{"formula": "PdRhO2", "sg": "R-3m, no. 166", "xc": "r2SCAN+rVV10", "planar-surface α_s [%]": 58, "LSPR quality factor −ε′/ε″ (λ = 633 nm)": 0.00, "R at 633 nm [%]": 39}
{"formula": "SrNi2Si", "sg": "Pmmn, no. 59", "xc": "r²SCAN", "planar-surface α_s [%]": 44, "LSPR quality factor −ε′/ε″ (λ = 800 nm)": 0.15, "R at 800 nm [%]": 59, "visible light transmission (VLT) at 10 nm film thickness [%]": 32, "polarization contrast in reflectance at 800 nm [points]": 28}
{"formula": "VMo2SiC", "sg": "Cmcm, no. 63", "xc": "r²SCAN", "planar-surface α_s [%]": 39, "LSPR quality factor −ε′/ε″ (λ = 450 nm)": 0.24, "R at 450 nm [%]": 57, "polarization contrast in reflectance at 450 nm [points]": 6}
{"formula": "Zr5Ag4", "sg": "I4/mmm, no. 139", "xc": "r²SCAN", "planar-surface α_s [%]": 42, "LSPR quality factor −ε′/ε″ (λ = 633 nm)": 0.00, "R at 633 nm [%]": 55, "visible light transmission (VLT) at 10 nm film thickness [%]": 20, "polarization contrast in reflectance at 633 nm [points]": 1, "average interband ε_2 from 800 to 2500 nm": 28.0}
{"formula": "LiBaBi2Br", "sg": "P4/nmm, no. 129", "xc": "r2SCAN+rVV10", "planar-surface α_s [%]": 36, "LSPR quality factor −ε′/ε″ (λ = 633 nm)": 1.22, "R at 633 nm [%]": 63, "visible light transmission (VLT) at 10 nm film thickness [%]": 71, "polarization contrast in reflectance at 633 nm [points]": 57}
{"formula": "BaTl2Se", "sg": "P4/mmm, no. 123", "xc": "r2SCAN+rVV10", "planar-surface α_s [%]": 38, "LSPR quality factor −ε′/ε″ (λ = 633 nm)": 0.03, "R at 633 nm [%]": 67}
{"formula": "Y2PtAg", "sg": "Fm-3m, no. 225", "xc": "r²SCAN", "planar-surface α_s [%]": 38, "LSPR quality factor −ε′/ε″ (λ = 633 nm)": 1.09, "R at 633 nm [%]": 58, "visible light transmission (VLT) at 10 nm film thickness [%]": 62}
{"formula": "AlB2-type tungsten diboride", "xc": "r²SCAN", "planar-surface α_s [%]": 20, "LSPR quality factor −ε′/ε″ (λ = 450 nm)": 1.73, "R at 450 nm [%]": 82, "polarization contrast in reflectance at 450 nm [points]": 8}
{"formula": "MgPdCd", "sg": "Pnma, no. 62", "xc": "r²SCAN", "planar-surface α_s [%]": 26, "LSPR quality factor −ε′/ε″ (λ = 633 nm)": 1.69, "R at 633 nm [%]": 79, "visible light transmission (VLT) at 10 nm film thickness [%]": 42}
{"formula": "Lu2Au", "sg": "Pnma, no. 62", "xc": "r²SCAN", "planar-surface α_s [%]": 47, "LSPR quality factor −ε′/ε″ (λ = 633 nm)": 0.00, "R at 633 nm [%]": 53, "visible light transmission (VLT) at 10 nm film thickness [%]": 27}
{"formula": "2H-NbS2", "sg": "P63/mmc", "xc": "r²SCAN", "planar-surface α_s [%]": 68, "LSPR quality factor −ε′/ε″ (λ = 633 nm)": 0.00, "R at 633 nm [%]": 24, "visible light transmission (VLT) at 10 nm film thickness [%]": 67}
{"formula": "YGe2", "sg": "Cmmm, no. 65", "xc": "r²SCAN", "planar-surface α_s [%]": 39, "LSPR quality factor −ε′/ε″ (λ = 555 nm)": 0.29, "R at 555 nm [%]": 61, "visible light transmission (VLT) at 10 nm film thickness [%]": 23, "polarization contrast in reflectance at 555 nm [points]": 9}
{"formula": "BaZr2SbTe5", "sg": "Imm2, no. 44", "xc": "r2SCAN+rVV10", "planar-surface α_s [%]": 57, "LSPR quality factor −ε′/ε″ (λ = 633 nm)": 0.00, "R at 633 nm [%]": 39}
{"formula": "ordered Mg0.5Zn0.5Pd", "sg": "I4/mmm, no. 139", "xc": "r²SCAN", "planar-surface α_s [%]": 30, "LSPR quality factor −ε′/ε″ (λ = 633 nm)": 0.75, "R at 633 nm [%]": 66, "visible light transmission (VLT) at 10 nm film thickness [%]": 38, "polarization contrast in reflectance at 633 nm [points]": 21, "median-to-maximum ratio of the plasma frequencies along the three principal axes": 0.68}
{"formula": "ThSiSe", "sg": "I4/mmm, no. 139", "xc": "r2SCAN+rVV10", "planar-surface α_s [%]": 55, "LSPR quality factor −ε′/ε″ (λ = 1064 nm)": 0.00, "R at 1064 nm [%]": 62, "visible light transmission (VLT) at 10 nm film thickness [%]": 41, "polarization contrast in reflectance at 1064 nm [points]": 34, "median-to-maximum ratio of the plasma frequencies along the three principal axes": 1}
{"formula": "BaPt6B4", "sg": "P-3m1", "xc": "r²SCAN", "planar-surface α_s [%]": 50, "LSPR quality factor −ε′/ε″ (λ = 633 nm)": 0.00, "R at 633 nm [%]": 49, "visible light transmission (VLT) at 10 nm film thickness [%]": 32}
{"formula": "MgHgCd", "sg": "I4mm, no. 107", "xc": "r²SCAN", "planar-surface α_s [%]": 19, "LSPR quality factor −ε′/ε″ (λ = 350 nm)": 3.01, "R at 350 nm [%]": 84, "visible light transmission (VLT) at 10 nm film thickness [%]": 13, "polarization contrast in reflectance at 350 nm [points]": 1}
{"formula": "Ca2ZnSiI", "sg": "R3m", "xc": "r2SCAN+rVV10", "planar-surface α_s [%]": 66, "LSPR quality factor −ε′/ε″ (λ = 633 nm)": 0.00, "R at 633 nm [%]": 33}
{"formula": "CsTh2Te6", "sg": "Amm2, no. 38", "xc": "r2SCAN+rVV10", "planar-surface α_s [%]": 63, "LSPR quality factor −ε′/ε″ (λ = 633 nm)": 0.00, "R at 633 nm [%]": 32, "visible light transmission (VLT) at 200 nm film thickness [%]": 5, "polarization contrast in reflectance at 633 nm [points]": 17}
{"formula": "LuY2BeB5", "sg": "Amm2, no. 38", "xc": "r²SCAN", "planar-surface α_s [%]": 50, "LSPR quality factor −ε′/ε″ (λ = 633 nm)": 0.12, "R at 633 nm [%]": 46}
{"formula": "BaHg2", "sg": "Imma, no. 74", "xc": "r2SCAN+rVV10", "planar-surface α_s [%]": 39, "LSPR quality factor −ε′/ε″ (λ = 633 nm)": 0.43, "R at 633 nm [%]": 58, "visible light transmission (VLT) at 10 nm film thickness [%]": 34, "polarization contrast in reflectance at 633 nm [points]": 14}
{"formula": "BaIrIn2Pb2", "sg": "Pmma", "xc": "r²SCAN", "planar-surface α_s [%]": 46, "LSPR quality factor −ε′/ε″ (λ = 250 nm)": 0.68, "R at 250 nm [%]": 57, "visible light transmission (VLT) at 10 nm film thickness [%]": 19, "polarization contrast in reflectance at 250 nm [points]": 3}
{"formula": "platinum dibismuthide", "sg": "Fm-3m, no. 225", "xc": "r2SCAN+rVV10", "planar-surface α_s [%]": 35, "LSPR quality factor −ε′/ε″ (λ = 800 nm)": 1.07}
{"formula": "LiBeB", "sg": "Pnma", "xc": "r²SCAN", "planar-surface α_s [%]": 46, "LSPR quality factor −ε′/ε″ (λ = 250 nm)": 0.12, "R at 250 nm [%]": 32, "visible light transmission (VLT) at 10 nm film thickness [%]": 30, "polarization contrast in reflectance at 250 nm [points]": 6, "median-to-maximum ratio of the plasma frequencies along the three principal axes": 0.99}
{"formula": "LiNiSb", "sg": "P-43m, no. 215", "xc": "r²SCAN", "planar-surface α_s [%]": 41, "LSPR quality factor −ε′/ε″ (λ = 633 nm)": 0.77, "R at 633 nm [%]": 57, "visible light transmission (VLT) at 10 nm film thickness [%]": 56, "polarization contrast in reflectance at 633 nm [points]": 0, "average interband ε_2 from 800 to 2500 nm": 29.8}
{"formula": "ScAu2", "sg": "I4/mmm", "xc": "r²SCAN", "planar-surface α_s [%]": 51, "LSPR quality factor −ε′/ε″ (λ = 633 nm)": 0.00, "R at 633 nm [%]": 48, "visible light transmission (VLT) at 10 nm film thickness [%]": 20, "polarization contrast in reflectance at 633 nm [points]": 4, "median-to-maximum ratio of the plasma frequencies along the three principal axes": 1}
{"formula": "Ca2HgZn2", "sg": "I4/mmm, no. 139", "xc": "r²SCAN", "planar-surface α_s [%]": 20, "LSPR quality factor −ε′/ε″ (λ = 532 nm)": 2.48, "R at 532 nm [%]": 78, "visible light transmission (VLT) at 10 nm film thickness [%]": 44, "polarization contrast in reflectance at 532 nm [points]": 32}
{"formula": "3R-Nb2CS2", "xc": "r²SCAN", "planar-surface α_s [%]": 54, "LSPR quality factor −ε′/ε″ (λ = 633 nm)": 0.00, "R at 633 nm [%]": 30, "visible light transmission (VLT) at 10 nm film thickness [%]": 42}
{"formula": "Ca2MgAl3", "sg": "R-3m, no. 166", "xc": "r²SCAN", "planar-surface α_s [%]": 33, "LSPR quality factor −ε′/ε″ (λ = 555 nm)": 0.44, "R at 555 nm [%]": 58, "visible light transmission (VLT) at 10 nm film thickness [%]": 28, "polarization contrast in reflectance at 555 nm [points]": 1, "median-to-maximum ratio of the plasma frequencies along the three principal axes": 1}
{"formula": "MgPdSn", "sg": "Pnma", "xc": "r²SCAN", "planar-surface α_s [%]": 40, "LSPR quality factor −ε′/ε″ (λ = 633 nm)": 0.01, "R at 633 nm [%]": 56, "visible light transmission (VLT) at 10 nm film thickness [%]": 21, "polarization contrast in reflectance at 633 nm [points]": 14, "median-to-maximum ratio of the plasma frequencies along the three principal axes": 0.77}
{"formula": "SrHgSn", "sg": "P6_3mc, no. 186", "xc": "r²SCAN", "planar-surface α_s [%]": 42, "LSPR quality factor −ε′/ε″ (λ = 555 nm)": 0.33, "R at 555 nm [%]": 67, "visible light transmission (VLT) at 10 nm film thickness [%]": 14, "polarization contrast in reflectance at 555 nm [points]": 7, "median-to-maximum ratio of the plasma frequencies along the three principal axes": 1}
{"formula": "YNi2Si2", "sg": "I4/mmm, no. 139", "xc": "r²SCAN", "planar-surface α_s [%]": 42, "LSPR quality factor −ε′/ε″ (λ = 633 nm)": 0.13, "R at 633 nm [%]": 48, "polarization contrast in reflectance at 633 nm [points]": 10, "median-to-maximum ratio of the plasma frequencies along the three principal axes": 0.78}